Computed values

| Compound | System | Method | Remark | Result |
|---|---|---|---|---|
| a-Si$_{3}$N$_{4}$ surface bearing 4.3 NH$_{2}$ groups and 4.3 NH groups per nm² | reaction FC6H4NH2 → C6H5FN* + H* (by N-H scission, opening one of the surface's Si-N bonds), 1.16 nm² cell, gas at 10 Pa | transition-state theory on HSE06-D3(BJ)//r2SCAN+rVV10 | r2SCAN+rVV10 missed its lab check on sticking probabilities; a lower path may exist; its edge-sharing tetrahedra may be unusually reactive; one patch of a glass that a learned potential made; the adsorbed and transition states count from slightly different forms of the surface; the product can fall back, so it assumes a further step that takes 1 s; the slab has a lower form | log10 of net reaction events per site per second at 150 °C, disregarding competing reactions -8.1; log10 of net reaction events per site per second at 250 °C, disregarding competing reactions -7.1; log10 of net reaction events per site per second at 350 °C, disregarding competing reactions -8.0; log10 of net reaction events per site per second at 450 °C, disregarding competing reactions -8.8 |
| amorphous SiO$_{2}$ surface with an OH density of 4.1 nm⁻² | reaction [C2H3O2]* + Ru(EtCp)(dmpd) → dmpd* + [C2H3O2]Ru(EtCp) (Ru(EtCp)(dmpd) = (2,4-dimethylpentadienyl)(ethylcyclopentadienyl)ruthenium) at a full inhibitor layer of acetic acid (bound by AcOH + OH* → C2H3O2* + H2O; 3.4 per nm²), less one molecule per cell,, 1.45 nm² cell, gas at 10 Pa | transition-state theory on optB88-vdW//r2SCAN+rVV10 | not checked against measurements; a higher saddle may lie on the way; from a constrained structure, not a true saddle; one patch of a glass that a learned potential made; the slab has a lower form; with estimated vibrations | log10 of net reaction events per site per second at 150 °C, disregarding competing reactions -39.3; log10 of net reaction events per site per second at 250 °C, disregarding competing reactions -32.0; log10 of net reaction events per site per second at 350 °C, disregarding competing reactions -27.1 |
| bare Ru(0001) | reaction Ru(EtCp)2 → C14H17Ru* + H* (by C-H scission; Ru(EtCp)2 = bis(ethylcyclopentadienyl)ruthenium) at a full inhibitor layer of benzotriazole (bound by benzotriazole → C6H5N3*; 1.9 per nm²), less one molecule per cell,, 1.57 nm² cell, gas at 10 Pa | transition-state theory on r2SCAN+rVV10 | not checked against measurements; with estimated vibrations | log10 of net reaction events per site per second at 150 °C, disregarding competing reactions 4.2; log10 of net reaction events per site per second at 250 °C, disregarding competing reactions 4.1; log10 of net reaction events per site per second at 350 °C, disregarding competing reactions 4.1 |
| amorphous Al$_{2}$O$_{3}$ surface with an OH density of 7.2 nm⁻² | reaction O-H* + MoOCl4 → O-MoOCl3* + HCl, 1.11 nm² cell, gas at 10 Pa | transition-state theory on HSE06-D3(BJ)//r2SCAN+rVV10 | r2SCAN+rVV10 missed its lab check on sticking probabilities; includes a surface proton's move; one patch of a glass that a learned potential made; other bonds change too; the slab has a lower form | log10 of net reaction events per site per second at 150 °C, disregarding competing reactions 4.2; log10 of net reaction events per site per second at 250 °C, disregarding competing reactions 4.2; log10 of net reaction events per site per second at 350 °C, disregarding competing reactions 4.1; log10 of net reaction events per site per second at 450 °C, disregarding competing reactions 4.1 |
| pristine W(110) | reaction Mo(CO)6 → Mo(CO)5* + CO* at a full inhibitor layer of ethanethiol (bound by EtSH → C2H5S* + ½ H2; 6.1 per nm²), less one molecule per cell,, 1.48 nm² cell, gas at 10 Pa | transition-state theory on optB88-vdW//r2SCAN+rVV10 | not checked against measurements; from a constrained structure, not a true saddle; other bonds change too; the inhibitors move aside, over an unknown barrier; the top may be a constrained point on the way into the layer; with estimated vibrations | log10 of net reaction events per site per second at 150 °C, disregarding competing reactions -0.1; log10 of net reaction events per site per second at 250 °C, disregarding competing reactions -0.8; log10 of net reaction events per site per second at 350 °C, disregarding competing reactions -3.0 |